First-principles data

[HSE06] tetragonal VO2 (100) surface (I4/m, tetragonal), film 10.0 angstroms in thickness (remark: doubtful): electron affinity = 6.04 eV
[r2SCAN+D3(BJ)] trigonal AlIrBaO6 (11-20) surface (P312, trigonal), film 5.1 angstroms in thickness: electron affinity = 5.01 eV
[HSE06] monoclinic ordered LiTe0.5S1.5 (001) surface (P2_1/c, monoclinic), film 3.8 angstroms in thickness: electron affinity = 3.55 eV
[HSE03] monoclinic VCsCl6 (010) surface (C2/m, monoclinic), film 17.2 angstroms in thickness: electron affinity = 6.14 eV
[SOGGA] RbK4F5, (110) film, about 11 Å thick ({321} on the underlying cubic axes), with Tl for the outermost K: electron affinity = 1.31 eV
[HSE06] monoclinic YHOSe (100) surface (P2_1/m, monoclinic), film 10.3 angstroms in thickness: electron affinity = 2.54 eV
[PBEsol] tetragonal ordered Mg0.6Hg0.4Se (100) surface (I-4m2, tetragonal), film 4.3 angstroms in thickness: electron affinity = 4.05 eV
[r2SCAN+D3(BJ)] In5GaTeSe5 (Cm), sheet, 2 layers (remark: doubtful): electron affinity = 4.31 eV
[HSE06] rhombohedral Cd4BeSSe4 (11-20) surface (R3m, rhombohedral), film 8.2 angstroms in thickness: electron affinity = 3.87 eV
[HSE06] trigonal PbCoO6At (11-20) surface (P312, trigonal), film 7.8 angstroms in thickness: electron affinity = 6.01 eV
[r2SCAN+D3(BJ)] monoclinic TiHf2S4Se2 (C2/m, monoclinic), ultrathin sheet, 1-layer slab: electron affinity = 5.48 eV
[HSE12] β-SrHN (010) surface, film 9.7 angstroms in thickness: electron affinity = 1.23 eV
[r2SCAN+rVV10] monoclinic TlMoOCl4 (C2, monoclinic), ultrathin sheet, thickness of 2 layers: electron affinity = 5.56 eV
[PBEsol] trigonal ordered Mg0.25Cd0.75S0.25Te0.75 (11-20) surface (P3m1, trigonal), film 11.1 angstroms in thickness: electron affinity = 3.76 eV
[r2SCAN] ZnTa2O6 (P42/mnm), (100) surface, 9.5 Å film: electron affinity = 4.28 eV
[PBEsol+D3(BJ)] BiSrNa, (10-10) thin film, ~7 Å thick, indexed on the ordered crystal's axes: electron affinity = 2.97 eV
[HISS] rhombohedral ordered GaP0.2As0.6Sb0.2 (11-20) surface (R3m, rhombohedral), film 4.0 angstroms in thickness: electron affinity = 3.49 eV
[r2SCAN] triclinic ordered In0.5Ga0.5BAs2 (010) surface (P1, triclinic), film 3.7 angstroms in thickness: electron affinity = 3.93 eV
[r2SCAN] hexagonal ZnSrSi (11-20) surface (P6_3/mmc, hexagonal), film 8.5 angstroms in thickness: electron affinity = 3.01 eV
[HSE06] RbPtO6I (P312), (11-20) surface, 5.2 Å film: electron affinity = 4.18 eV
[revTPSS] tetragonal Be2SrN2 (100) surface (I4/mcm, tetragonal), film 11.2 angstroms in thickness: electron affinity = 2.94 eV
[PBEsol] orthorhombic SrN6 (010) surface (Fddd, orthorhombic), film 11.5 angstroms in thickness: electron affinity = 2.26 eV
[r2SCAN] AuAlS2 (C2/c), (001) surface, 8.8 Å film: electron affinity = 3.58 eV
[mTASK] LaVO4 (I41/a), (001) surface, 14.8 Å film: electron affinity = 2.89 eV
[HSE06] rhombohedral AuBa2P (11-20) surface (R-3m, rhombohedral), film 9.3 angstroms in thickness: electron affinity = 2.31 eV
[TASK] monoclinic AlB5N6 (100) surface (C2, monoclinic), film 7.9 angstroms in thickness: electron affinity = 3.67 eV
[PBEsol] orthorhombic ordered In0.4Ga0.6As0.2Sb0.8 (010) surface (Imm2, orthorhombic), film 4.4 angstroms in thickness: electron affinity = 4.23 eV
[r2SCAN+D3(BJ)] monoclinic SnVS4 (P2/c, monoclinic), ultrathin sheet, thickness of 2 layers: electron affinity = 6.14 eV
[r2SCAN+D3(BJ)] α-UO3 (10-10) surface (P-3m1, trigonal), film 13.0 angstroms in thickness: electron affinity = 5.60 eV
[LDA] tetragonal AlB2N2P (100) surface (I-4m2, tetragonal), film 5.9 angstroms in thickness (remark: doubtful: the cells may differ in a second way, such as a distortion that only some of them made, so their differences needn't come from the stated change): electron affinity = 4.34 eV
[HSE06] Ag2CdP2S6, sheet: electron affinity = 3.65 eV
[r2SCAN] Li2ZrF6 (P-31m), (10-11) surface, 6.3 Å film: electron affinity = 2.92 eV